Formula	Space group	Theory	Remark	Formation energy [eV/atom]
GeSi13	R3m	TPSS	doubtful: it includes the strain energy of another functional's geometry	0.01
BiFeSrCaO6	F-43m	GGA-PBEsol	not the ground state	-1.87
ordered Si0.125Ge0.875	P-43m	revTPSS	-	0.00
Ti2NI	P-6m2	GGA-PBEsol	-	-0.68